Calculated properties

Task: estimate the LAK on r2SCAN+rVV10 geometries result for γ-InSe (R3m) with P on 6.25% of the Se sites (1.1×10²¹ cm⁻³) (bulk layered crystal, periodic array of neutral dopants, site beside 3 In (in its layer's lower half, along z), at the undoped r2SCAN+rVV10 lattice, site symmetry 3m, no spin-orbit coupling) (remark: not checked against measurements; another form is close in energy, and other methods may prefer it).
Answer: ΔE_V on doping (host-core aligned) 0.232 eV, spectral weight P_Km(k) of the valence band edge state 93 %, P share of the VB edge 10 %, CBM shift upon doping, with host-core alignment 0.099 eV, unfolded spectral weight of the conduction band minimum 95 % and P character of the CBM 1.5 %

Q: What does optB88-vdW on rev-vdW-DF2 geometries give for an ordered monolayer of the phosphonic acid C12H27O3P (R-PO(OH)2 → RPO3H* + H*, R = dodecyl, H* on a surface anion) on uncoated beta-Ga2O3(010) (packing density 2.91 molecules/nm², 2 per supercell) (remark: not checked against measurements; the uncoated surface has a lower, rebuilt form; protons moved, so the layer isn't quite the equation's product; includes a rearrangement of the surface)?
A: The ΔE_rxn per molecule (vs uncoated surface + gas, negative if favourable) is -5.18 eV.

Q: What does r2SCAN ΔSCF on HSE06 geometries give for an Al atom (bonded to 5 O at 1.84 to 2.12 Å and 1 As at 2.73 Å; bonded to the added O; 1.4 Å into the amorphous Al2O3 from the interface) at an As dangling bond (backed by one Al, one Ga and one In) with added OH (charge -1; spin moment 1 μB; 0.1 Å into the In0.5Ga0.5As from the interface) in a stack of Al2O3 on the As-terminated In0.5Ga0.5As(001) surface (remark: atoms' shifts narrowly missed their lab check; one small model of the interface; the alloy is an ordered stand-in; the mean of any spin-split line; the passivant doesn't stay bonded at the defect; the defect has rebonded away from its first site; the frozen core made Al's shifts 12% off in test molecules)?
A: The E_B − ⟨E_B⟩ for Al 2p (average taken inside the amorphous Al2O3 without the defect) is -0.77 eV.

Task: estimate the HSE06 result for interstitial H near the pseudomorphic In0.5Ga0.5As/InP(001) interface (d = 7.0 Å from interface 1 into InP, 1 P bond(s) for q = +1, 1 In bond(s) for q = -1) (remark: one site in one model; one charge is only metastable; its depth differs with its charge; this method missed its lab check; includes rebonding).
Answer: mass-weighted structural difference between the equilibrium geometries in charge states +1 and -1 11.5 amu^½ Å

Q: What does PBEsol give for the band of the rock of CH3 bonded to N (the 2nd highest in wavenumber of 4 such; one mode per cell) at the reacting site after the step SiMe3(NMe2) → SiMe3* + NMe2* on bare α-quartz SiO2(0001), closed by siloxane bridges (1.4 nm² cell) (remark: not checked against measurements; the product may have lower forms; rough, from few k-points)?
A: The IR intensity per cell summed over both in-plane directions is 4.0 km/mol.

Q: What does r2SCAN+rVV10 give for a free-standing (010) slab of nonpolar orthorhombic (Pbcn) ZrO2 with 6 cation layers (indexed with a = 5.0 Å, b = 5.6 Å, c = 5.2 Å, coverage of 2 H2O per 26 Å² on each surface) (remark: not checked against measurements; the Pbcn crystal isn't quite a minimum; it may have no barrier to the lower form; only metastable)?
A: The effective coordination number in cation layer 1 from the surface, averaged over both faces is 5.7, the effective coordination number in cation layer 2 from the surface, averaged over both faces is 5.7 and the effective coordination number in cation layer 3 from the surface, averaged over both faces is 5.8.

Task: estimate the LAK on r2SCAN geometries result for an O atom (bonded to 4 In; to 3 In without the defect; 3.99 Å from the defect) at interstitial H (charge -1; as a hydroxyl; nearest metals In at 2.5 Å, In at 2.6 Å, In at 2.8 Å, In at 3.0 Å and In at 3.3 Å) in amorphous In-Ga-O with In:Ga = 3:1 (remark: such values missed their lab check; a learned potential made the glass; it may ionize in a larger cell; metals trap two of the electrons, and in HSE06 such forms are almost never as stable as charge +1).
Answer: nuclear quadrupole coupling constant C_Q of ¹⁷O -2.33 MHz

Q: What does RPBE//rev-vdW-DF2 give for the reaction MoH2Cp2* + H* → MoHCp2* + H2* on Si-terminated tetragonal MoSi2(112) precovered with 7.3 H per nm² (in-plane cell area 1.65 nm²) (remark: the surface itself rearranges)?
A: The activation energy relative to the separately adsorbed reactants is 1.06 eV.

Q: What does HSE06 give for substitutional Gd on the Al site in Al7BN8 [Cm] (ordered-alloy cell, site 4b, N coordination number 4, mean interatomic distance to these N atoms 1.90 Å) (remark: the carriers may be the host's own; a charge may not be stable; a further charge may be stable)?
A: The lowest stable charge state is -2 e.

Q: What does rev-vdW-DF2//r2SCAN+rVV10 give for the ligand transfer F* + SiCl(CH3)3 → Cl* + SiF(CH3)3, which hands Cl to a top Al atom (originally bonded to 2 O and 2 F) on a-Al2O3 surface, F surface density 7.2 nm⁻² (surface area of 1.11 nm² per cell) (remark: r2SCAN+rVV10 missed its lab check on barriers; one patch of a glass that a learned potential made; the barrier may be largely the molecule's release from another site; the surface is metastable, as it has a lower form)?
A: The E_a from the adsorbed state is 0.98 eV, the saddle-point energy relative to the separated reactants is 0.20 eV and the reverse reaction barrier with the products still adsorbed is 0.66 eV.

Q: What does r2SCAN give for one impact of a neutral 50 eV Ar atom on clean Mo(110) (normal incidence, aimed at a point 0.1 Å from the middle of the widest gap between the top atoms, trajectory passing 1.56 Å and 1.72 Å from two topmost Mo atoms, slab at 0 K, at peak force on the projectile) (remark: not checked against measurements; one trajectory, not a mean)?
A: The PE vs. resting slab + distant projectile is 28.39 eV.

Task: estimate the RPBE//r2SCAN+rVV10 result for the reaction 1/2 F2(g) → F(surface) on Ir(111)-(2×2)-O (0.25 ML O in fcc hollows) with 7.9 F per nm² adsorbed (surface area of 1.02 nm² per cell) (remark: r2SCAN+rVV10 missed its lab check; a rebuilt layer, which a real surface needn't reach).
Answer: mean reaction energy between zero coverage and this coverage -1.91 eV and coverage-averaged reaction energy, 3.9 nm⁻² → this coverage -1.65 eV

Q: What does binary-encounter-Bethe (BEB) theory on G0W0 levels//ωB97X-D3(BJ) give for gaseous BOBr (name: bromooxoboron) (remark: not checked against measurements)?
A: The Maxwellian electron-impact ionization rate coefficient at T_e = 2 eV is 7.1e-17 m³/s, the Maxwellian electron-impact ionization rate coefficient at T_e = 3 eV is 8.3e-16 m³/s, the Maxwellian electron-impact ionization rate coefficient at T_e = 5 eV is 6.8e-15 m³/s and the Maxwellian electron-impact ionization rate coefficient at T_e = 10 eV is 4.1e-14 m³/s.

Q: What does LAK on r2SCAN geometries give for an O atom (bonded to 2 In and 2 Ga; to 1 In and 2 Ga without the defect; 3.98 Å from the defect) at an O vacancy (charge +2; the missing O was bonded to 1 In and 2 Ga; nearest metals In at 1.9 Å, Ga at 2.2 Å, Ga at 2.7 Å, Ga at 3.4 Å and Ga at 3.5 Å) in amorphous 3:2:1 indium-gallium-zinc oxide (remark: such values missed their lab check; a learned potential made the glass; includes a lasting rearrangement of the glass; the sign means little, as η is near 1)?
A: The nuclear quadrupole coupling constant C_Q of ¹⁷O is -3.04 MHz.

Q: What does r2SCAN give for an O atom (bonded to 1 In, 1 Ga and 1 Zn; 3.84 Å from the defect) at interstitial H (charge +1; as a hydroxyl; nearest metals Ga at 2.4 Å, Ga at 2.5 Å, In at 2.6 Å, Ga at 2.7 Å and In at 3.0 Å) in amorphous 1:2:1 indium-gallium-zinc oxide (remark: such values missed their lab check; a learned potential made the glass)?
A: The nuclear quadrupole coupling constant C_Q of ¹⁷O is 2.98 MHz and the electric field gradient asymmetry parameter is 0.54.

Task: estimate the r2SCAN result for Cd on Ga's site in GaAl3P4 [P-43m] (an ordered alloy) (remark: the spin is unsure).
Answer: unpaired electron count at charge +1 2, unpaired electron count at charge 0 1, unpaired electron count at charge -1 0.0, m_loc(Cd), q = +1, PAW-sphere projection 0.08 μ_B and m_loc(Cd), q = 0, PAW-sphere projection 0.04 μ_B

Q: What does binary-encounter-Bethe (BEB) theory on G0W0 levels//ωB97X-D3(BJ) give for gaseous SbMe2(OiPr) (name: isopropoxodimethylantimony) (remark: not checked against measurements)?
A: The 10 eV total electron ionisation (EI) cross-section is 0.307 Å², the 12 eV total electron ionisation (EI) cross-section is 1.17 Å², the 15 eV total electron ionisation (EI) cross-section is 3.37 Å², the 20 eV total electron ionisation (EI) cross-section is 8.45 Å², the 30 eV total electron ionisation (EI) cross-section is 15.5 Å² and the 50 eV total electron ionisation (EI) cross-section is 21.0 Å².

Q: What does PBEsol on r2SCAN geometries give for amorphous Al2O3 with one added Mn atom (ensemble mean over amorphous models, lowest-energy site in each) (remark: not checked against measurements; a learned potential made the glass; charge or spin leaves the guest in some cells)?
A: The (2+/1+) double donor level above the valence band is 2.77 eV.

Q: What does r2SCAN on r2SCAN+rVV10 geometries give for a surface O atom (bonded to H and 3 Y; 0.6 Å below the adsorbate-free surface's top heavy atom) beside reacted EtSH (split into C2H5S (on Y) and H (on O)) on surface-hydroxylated bixbyite-structured Y2O3(111) bearing 3.1 bridge-bonded OH per nm² (surface concentration Γ = 0.52 nm⁻²) (remark: other products may be lower)?
A: The ground-state partial charge on O from Bader analysis is -1.42 e and the Bader charge of O with the core hole (hole charge included) is -0.93 e.

Q: What does LC-ωPBE-D3(BJ)/SMD//B3LYP-D4 give for aq. H2O2 oxidation of GeH2(SiH3)-SiH3 (Ge-Si bond, SiGe cluster model) (1 further explicit water, etchant at 1 mol/L, multistep oxidation) (remark: this method missed its lab check; ωB97M-V's barriers for Ge and SiGe are far above those from measured etch rates)?
A: The Gibbs energy of activation at 25 °C taken as the largest increase from the reactants or any preceding minimum is 151.7 kJ mol⁻¹ and the log10 of the Eyring rate constant per bond (s⁻¹) at 25 °C and 1 M etchant is -13.8.

Task: estimate the r2SCAN on HSE06 geometries result for substitutional Y on the Hf site in HfZrO4 (hafnium zirconate) [Pc] (polar orthorhombic phase, Hf and Zr in alternate (001) planes, charge +1, spin 1, about C1 symmetry, nucleus: O with 2 Zr at 2.06 to 2.36 Å, 1 Hf at 2.17 Å and 1 O at 2.29 Å, 2.8 Å from the atom with the most spin) (remark: a lower, rearranged state exists; the defect's images may have set the spin's place; in a test radical the isotropic part was over 25% off the all-electron value).
Answer: ¹⁷O Fermi contact term -32.2 MHz and electron–nuclear dipolar coupling constant T for ¹⁷O (A∥ = A_iso + 2T) -31.8 MHz

Q: What does r2SCAN ΔSCF on HSE06 geometries give for an O atom (bonded to 1 Ga at 1.88 Å, 2 Zn at 1.97 to 2.02 Å and 1 Hf at 2.30 Å; 2.6 Å from the defect's centre; 0.8 Å into the amorphous InGaZn4O7 from the interface) at an O vacancy with added F (charge +1; 1.8 Å into the amorphous HfO2 from the interface) in a stack of bilayer of a-HfO2 on top of a-InGaZn4O7 (remark: atoms' shifts narrowly missed their lab check; one small model of the interface)?
A: The E_B − ⟨E_B⟩ for O 1s (average taken inside the amorphous InGaZn4O7 without the defect) is 0.61 eV.

Q: What does rev-vdW-DF2 give for an ordered monolayer of the phosphonic acid C6H2F5O3P (R-PO(OH)2 → RPO3H* + ½ H2, R = pentafluorophenyl) on clean Ag(111) (packing density 3.47 molecules/nm², 2 per supercell)?
A: The average number of bonds anchoring the adsorbate to the surface is 3.5 per molecule and the average O–Ag bond length (molecule–surface) is 2.44 Å.

Q: What does RPBE give for an isolated Co adatom on 2 ML of pseudomorphic Ni on Ru(0001) (remark: not checked against measurements; it may sink or react before it hops; it's partly embedded in the top layer; the added element's arrangement is assumed)?
A: The ΔE_hop, easy direction is 0.253 eV.